Compound; Case; Method; Remark; Result
a-InGaZnO4; "Zn atom (neighbours O at 1.97, 2.09, 2.13 and 2.16 Å; H at 1.65 Å; nearest metal Zn at 3.03 Å; 1.65 Å from the defect) at an O vacancy holding one H (charge +1; as H on metal; the missing O was bonded to 2 Ga and 1 Zn; nearest metals Zn at 2.2 Å, Ga at 2.2 Å, Ga at 2.4 Å, Zn at 2.8 Å and Ga at 3.2 Å)"; LAK on r2SCAN geometries; "such values missed their lab check; a learned potential made the glass"; "zinc-67 quadrupolar coupling C_Q -8.1 MHz; EFG asymmetry parameter η 0.41"
amorphous In-Ga-Zn-O (In:Ga:Zn = 2:1:1); "Zn atom (bonded to 4 O; to 5 O without the defect; 3.87 Å from the defect) at an O vacancy (charge 0; the missing O was bonded to 1 In, 1 Ga and 1 Zn; nearest metals Zn at 1.5 Å, Ga at 1.7 Å, In at 2.1 Å, Ga at 2.9 Å and Zn at 3.5 Å)"; HSE06 on r2SCAN geometries; "such values missed their lab check; a learned potential made the glass"; zinc-67 quadrupolar coupling C_Q -23.7 MHz
a-InZnO (In:Zn = 1:5); "Zn atom (bonded to 4 O; 3.01 Å from the defect) at interstitial H (charge -1; as a hydroxyl; nearest metals Zn at 2.4 Å, Zn at 2.4 Å, Zn at 2.6 Å, Zn at 2.8 Å and Zn at 2.9 Å)"; r²SCAN; "such values missed their lab check; a learned potential made the glass; it may ionize in a larger cell; metals trap two of the electrons, and in HSE06 such forms are almost never as stable as charge +1; includes a lasting rearrangement of the glass"; "zinc-67 quadrupolar coupling C_Q 8.7 MHz; EFG asymmetry parameter η 0.60"
amorphous In-Ga-Zn oxide (In:Ga:Zn = 1:1:4); "Zn atom (bonded to 4 O; 2.62 Å from the defect) at an O vacancy holding two H (charge +2; as one H on metal and a hydroxyl; the missing O was bonded to 2 Ga and 1 Zn; nearest metals Ga at 1.8 Å, Zn at 1.9 Å, Ga at 2.0 Å, Ga at 3.2 Å and Ga at 3.4 Å)"; r²SCAN; "such values missed their lab check; a learned potential made the glass"; "zinc-67 quadrupolar coupling C_Q 19.3 MHz; EFG asymmetry parameter η 0.24"
amorphous In-Ga-Zn-O (In:Ga:Zn = 1:3:2); "Zn atom (bonded to 4 O; 3.07 Å from the defect) at interstitial H (charge -1; as H on metal; nearest metals Zn at 1.7 Å, Zn at 1.7 Å, Zn at 2.4 Å, Zn at 3.1 Å and In at 3.1 Å)"; r²SCAN; "such values missed their lab check; a learned potential made the glass; usually not the lowest form at this charge"; "zinc-67 quadrupolar coupling C_Q 20.2 MHz; EFG asymmetry parameter η 0.66"
amorphous In-Ga-Zn-O (In:Ga:Zn = 1:2:1); Zn atom (bonded to 4 O at 1.88 to 2.09 Å), defect-free, quenched sample 2; LAK on r2SCAN geometries; "such values missed their lab check; a learned potential made the glass"; zinc-67 quadrupolar coupling C_Q 24.1 MHz
amorphous In-Ga-Zn-O (In:Ga:Zn = 1:1:2); "Zn atom (bonded to 4 O; 2.34 Å from the defect) at interstitial H (charge -1; as a hydroxyl; nearest metals Zn at 2.3 Å, Zn at 2.3 Å, Ga at 2.5 Å, Ga at 2.8 Å and In at 3.0 Å)"; r²SCAN; "such values missed their lab check; a learned potential made the glass; metals trap two of the electrons, and in HSE06 such forms are almost never as stable as charge +1"; "zinc-67 quadrupolar coupling C_Q 27.7 MHz; EFG asymmetry parameter η 0.56"
a-InZnO (In:Zn = 1:2); "Zn atom (bonded to 3 O; 3.36 Å from the defect) at an O vacancy holding one H (charge +1; as H on metal; the missing O was bonded to 1 In and 3 Zn; nearest metals Zn at 1.6 Å, Zn at 2.3 Å, In at 2.3 Å, Zn at 2.9 Å and Zn at 3.6 Å)"; r²SCAN; "such values missed their lab check; a learned potential made the glass; includes a lasting rearrangement of the glass"; "zinc-67 quadrupolar coupling C_Q 47.8 MHz; EFG asymmetry parameter η 0.28"
amorphous In-Ga-Zn-O (In:Ga:Zn = 1:3:6); "Zn atom (bonded to 5 O; 3.79 Å from the defect) at an O vacancy (charge 0; the missing O was bonded to 1 Ga and 2 Zn; nearest metals Zn at 1.6 Å, Ga at 1.6 Å, Zn at 2.2 Å, Zn at 2.6 Å and Ga at 3.3 Å)"; LAK on r2SCAN geometries; "such values missed their lab check; a learned potential made the glass"; zinc-67 quadrupolar coupling C_Q -5.6 MHz
amorphous Ga-Zn oxide (Ga:Zn = 1:5); "Zn atom (bonded to 4 O; 3.88 Å from the defect) at an O vacancy (charge +2; the missing O was bonded to 1 Ga and 3 Zn; nearest metals Zn at 2.3 Å, Zn at 2.4 Å, Ga at 2.7 Å, Zn at 2.7 Å and Zn at 3.2 Å)"; r²SCAN; "such values missed their lab check; a learned potential made the glass"; "zinc-67 quadrupolar coupling C_Q -21.6 MHz; EFG asymmetry parameter η 0.30"
amorphous In-Zn oxide (In:Zn = 1:3); "Zn atom (bonded to 4 O; 2.54 Å from the defect) at interstitial H (charge +1; as a hydroxyl; nearest metals Zn at 2.4 Å, Zn at 2.4 Å, Zn at 2.5 Å, Zn at 2.9 Å and Zn at 2.9 Å)"; LAK on r2SCAN geometries; "such values missed their lab check; a learned potential made the glass"; zinc-67 quadrupolar coupling C_Q 30.1 MHz
amorphous In-Ga-Zn-O (In:Ga:Zn = 5:1:3); "Zn atom (bonded to 4 O; 3.78 Å from the defect) at an O vacancy holding one H (charge +1; as H on metal; the missing O was bonded to 3 In and 1 Ga; nearest metals Ga at 1.8 Å, In at 2.2 Å, In at 2.3 Å, In at 2.3 Å and In at 3.4 Å)"; HSE06 on r2SCAN geometries; "such values missed their lab check; a learned potential made the glass"; zinc-67 quadrupolar coupling C_Q 25.8 MHz